r2SCAN+rVV10 gives Sc<sub>3</sub>ZrBi<sub>4</sub> (space group Cmmm) a (ρλ)_max (worst transport axis) of 25.8 ×10⁻¹⁶ Ω m².
r2SCAN + SOC predicts that ordered BeI<sub>1.5</sub>Cl<sub>0.5</sub> (space group Cm) has an electronic band gap at the r2SCAN+SOC level of 4.52 eV.
GW (G₀W₀@r2SCAN) predicts that Sr2MgUO6 (space group P21/c) has a quasiparticle weight at the valence band maximum of 0.76 and a QP renormalization factor Z<sub>CBM</sub> of 0.72.
DFT (r2SCAN) predicts that TiNbPtAl (space group Pmmm) has an ε<sub>2</sub> at 3 eV excluding the intraband (Drude) term of 12 and an ε<sub>2</sub> at 5 eV excluding the intraband (Drude) term of 7.6.